Computed values

When a Se-on-S substitution (Se_S) (site 6 of 9) in monoclinic tantalum trisulfide (1 in 36) is calculated with PBE+D3(BJ), the lattice constant a is 9.441 Å, the lattice constant b is 3.334 Å, the lattice constant c is 14.48 Å, the mean distance from the doped site to its 4 nearest neighbours is 2.657 Å and the change in volume per atom is 0.594 %.
We ran PET-OMat-S (machine-learned potential) on a neutral Ca vacancy (V_Ca) in CaCdO2 (P-4m2) (32-atom cell, from the pure elements) and found that its formation energy is 8.66 eV.
We ran rev-vdW-DF2 on SnGe7SSe5Te2 (Pm) and found that its density is 5.475 g/cm³, its mean distance to the nearest neighbour is 2.602 Å, its lattice constant a is 8.750 Å, its lattice constant b is 3.998 Å, its lattice constant c is 12.11 Å and its β of the conventional cell is 110.5 °.
We ran GGA-PBE on a neutral N vacancy (V_N) in chalcopyrite magnesium silicon nitride (32-atom cell) and found that its calculated widest gap near the Fermi level is 1.851 eV and its calculated gap between filled and empty levels is 0.000 eV. Experimentally, undoped MgSiN2 (Pna21) has a band gap of 5.6 eV (X-ray emission and absorption).